Simulation summary

We ran PBE on GeSi$_5$ (Pmma) (at 3 GPa) and found that its a-axis lattice constant is 11.59 angstrom, its unit-cell edge length b is 3.862 angstrom, its unit-cell parameter c is 5.452 angstrom, its density is 2.900 g cm⁻³, its average nearest-neighbour interatomic distance is 2.352 angstrom and its d$_{min}$(Ge–first shell) is 2.390 angstrom.

We ran PBEsol on TaIrAl$_2$ (I$\bar{4}$m2) (+2.4% uniaxial strain along [110]) and found that its a-axis lattice constant is 3.909 angstrom, its unit-cell parameter c is 7.999 angstrom, its density is 11.61 g cm⁻³, its average nearest-neighbour interatomic distance is 2.729 angstrom, its d$_{min}$(Al–first shell) is 2.729 angstrom and its largest Al–ligand distance in the first coordination shell is 2.799 angstrom.

We ran PBE+D3(BJ)-ATM on ZrPtS$_4$ (P2/m) (+0.8% biaxial strain in the (100) plane) and found that its V/N is 20.2 Å3/atom.

We ran PBE on Zr$_3$Ga$_2$ (P4/mbm) and found that its density of states within about 0.2 eV of the Fermi energy is 1.107 states/eV per atom.

We ran rSCAN on a sheet of SnO (+2.4% biaxial strain in its plane) and found that its theoretical band gap is 3.23 eV.

When Ni$_3$Cu$_3$Sn$_2$ (Pm) (+3% biaxial strain in the (001) plane, other dimensions held) is calculated with LDA, the theoretical band gap is 0.00 eV.

When bütschliite K$_2$CaC$_2$O$_6$ (-1.5% biaxial strain in the (0001) plane, other dimensions held) is calculated with PBE, the average nearest-neighbour interatomic distance is 1.670 angstrom, the d$_{min}$(Ca–first shell) is 2.323 angstrom and the largest Ca–ligand distance in the first coordination shell is 2.323 angstrom.

When CdO (Fm$\bar{3}$m) is calculated with SCAN, the density of states within about 0.2 eV of the Fermi energy is 0.015 states/eV per atom.